First-principles data

r2SCAN predicts that TmNiGe3 (110) (Cmmm, No. 65) (without spin polarization) has a work function φ of 4.41 eV. r2SCAN predicts that the (201) surface of BaCuC (C2/m) has a work function φ of 2.52 eV. r2SCAN+rVV10 gives PdPb2 (331) (Fm-3m, No. 225) a work function φ of 4.08 eV. r2SCAN predicts that CaAu2Si2 (112) (I4/mmm, No. 139) has a work function φ of 4.37 eV. r2SCAN+rVV10 predicts that ZrPt (100) (Pmma, No. 51) has a work function φ of 3.97 eV. r2SCAN+rVV10 gives BaIr2B2 (001) (I4/mmm, No. 139) a work function φ of 2.27 eV. r2SCAN+rVV10 predicts that Pt3O4 (100) (Pm-3n, No. 223) has a work function φ of 6.20 eV. r2SCAN gives CsCl-type MgPd (210) (Pm-3m, No. 221) a work function φ of 3.80 eV.